Computed values

We ran PBEsol on WCrO<sub>4</sub> (P-42<sub>1</sub>m, No. 113) ((110)-plane biaxial strain: +3%, cell clamped out of plane) and found that its net magnetic moment is 0.0 μB/atom.